hybrid DFT (HSE06) predicts that a near-interface hydrogen interstitial in SiO2/Si(001) model 2 (depth 0.4 Å in Si (interface 2), bonded to 2 Si in charge state +1 and to 1 Si in charge state -1) (remark: one site in one model; a metastable level; this method missed its lab check) has a thermodynamic transition level ε(0/-1) relative to the Si valence band maximum of 0.79 eV, an EC − Et (0/-1, Si) of 0.34 eV, a (0/-1) charge transition level above the a-SiO2 VBM of 4.52 eV and an E_CBM(a-SiO2) − ε(0/-1) of 2.95 eV.

TASK predicts that a Si dangling bond (backed by two Si and one O) near the interface of HfSiO4 on Si(001) (0.7 Å into the Si from interface 1, the upper (001) face of Si against HfSiO4) (remark: one site in one model; the same calculation in HSE06 failed its lab check) has a thermodynamic transition level ε(+1/0) relative to the Si valence band maximum of 0.03 eV and a thermodynamic transition level ε(0/-1) relative to the Si valence band maximum of 0.95 eV.

HISS predicts that nitrogen vacancy near the Si4O5N2/Si(001) interface (a-Si4O5N2 side, 3.7 Å from interface 2, site with 3 Si nearest neighbors) (remark: one site in one model; a metastable level in HSE06; the same calculation in HSE06 missed its lab check) has a thermodynamic transition level ε(0/-1) relative to the Si valence band maximum of 1.10 eV.

hybrid DFT (HSE06) gives a Si dangling bond (backed by two Si and one O) with Sb in place of the Si near the interface of HfO2 on Si(001) (in the silicon, 0.5 Å away from interface 1 with HfO2, top (001) face) (remark: one site in one model; a metastable level; this method missed its lab check) a thermodynamic transition level ε(-1/-2) relative to the Si valence band maximum of 1.13 eV.

HISS gives nitrogen vacancy near the Si3N4/Si(111) interface (a-Si3N4 side, 3.6 Å from interface 2, site with 3 Si nearest neighbors) (remark: one site in one model; one charge is only metastable; the glass itself may hold the carrier; includes a wider rearrangement of the stack; its rebonding leaves an atom further out short of a bond; not converged with the cell's size; the same calculation in HSE06 missed its lab check) a thermodynamic transition level ε(+1/-1) relative to the Si valence band maximum of 1.45 eV.

HISS predicts that an O vacancy near the interface of Hf0.5Zr0.5O2/SiO2 on Si(001) (4.7 Å into the amorphous Hf0.5Zr0.5O2 from interface 3, the second interface of SiO2 with Hf0.5Zr0.5O2, at a site bonded to 2 Hf + 1 Zr) (remark: one site in one model; the glass itself may hold the carrier; includes a wider rearrangement of the stack; not converged with the cell's size; a lower structure may be missing; the same calculation in HSE06 missed its lab check) has a thermodynamic transition level ε(+2/0) relative to the Si valence band maximum of 1.17 eV.

HISS gives oxygen vacancy near the Al2O3/Si(001) interface (defect 6.7 Å deep in amorphous Al2O3 from its interface (no. 1) with the top surface of (001)-oriented Si, at a site bound to 3 Al) (remark: one site in one model; includes a wider rearrangement of the stack; not converged with the cell's size; a lower structure may be missing; the same calculation in HSE06 missed its lab check) a thermodynamic transition level ε(+2/0) relative to the Si valence band maximum of 0.73 eV.

TASK predicts that nitrogen vacancy near the Si2N2O/Si(001) interface (0.4 Å into the Si from interface 2, Si coordination 3) (remark: one site in one model; one charge is only metastable; the carrier is trapped on other atoms nearby; the same calculation in HSE06 missed its lab check) has a thermodynamic transition level ε(+2/+1) relative to the Si valence band maximum of -0.95 eV.